Computed values

At the r²SCAN+rVV10 level, the short-circuited W(110)/Pca2_1-Hf0.5Zr0.5O2(001)/W(110) heterostructure (8 cation planes thick, ordered alloy, bcc W strained to fit the film, abrupt single-domain model, polarization counted from cubic fluorite, with Sr in place of all the outermost cations and 1 O removed for each outermost cation at its top interface, polarized away from the top interface, at the interface that the polarization points away from) (remark: not checked against measurements; the film reconstructed here) shows a N_contacts/A for O(film)–W(electrode) of 12.6 per nm², a shortest O(film)–W(electrode) distance of 1.85 Å, an average length of interfacial contacts between O atoms of the film and W atoms of the electrode of 2.13 Å, a N_contacts/A for Sr(film)–W(electrode) of 27.8 per nm², a shortest Sr(film)–W(electrode) distance of 3.27 Å and an average length of interfacial contacts between Sr atoms of the film and W atoms of the electrode of 3.70 Å.